First-principles data

[r2SCAN meta-GGA] La2GaN2 in P4/nmm: surface energy γ of the lowest-energy face in its most stable termination = 0.60 J m⁻², work function ϕ of the energetically favoured termination of the easiest-to-form crystal face = 1.99 eV